## Th$_{2}$Ga (space group I4/mcm), Zn incorporated on the Ga sublattice ($\mathrm{Zn_{Ga}}$), 1 out of 8
r²SCAN+D4 results
electronic DOS in a window of about ±0.4 eV centered on the Fermi energy: 0.965 states/eV per atom

## Mo3ReS8 (space group Imm2), Sb substituting for S (site 2 of 4), 6.25% Sb
GFN1-xTB (tight binding) results
remark: doubtful: it relaxed to a cell whose proportions differ from the given one's by over 8%
electronic DOS in a window of about ±0.4 eV centered on the Fermi energy: 0.179 states/eV per atom

## Fe$_{3}$Ni$_{2}$ (space group P4/mmm), Pt incorporated on the Ni sublattice ($\mathrm{Pt_{Ni}}$) (site 2 of 2), x_Pt = 25%
DFT-r2SCAN results
remark: doubtful: it relaxed to a cell whose proportions differ from the given one's by over 8%
electronic DOS in a window of about ±0.4 eV centered on the Fermi energy: 0.698 states/eV per atom
DOS spin polarization near E$_{F}$: -58.98 %
net spin magnetization integrated over the cell: 20.18 μB
largest on-site spin moment: 3.102 μB

## Ba3ZrRu2O9 (space group P63/mmc), neutral Ru vacancy, 30-atom cell
PW91 results
electronic DOS in a window of about ±0.4 eV centered on the Fermi energy: 0.544 states/eV per atom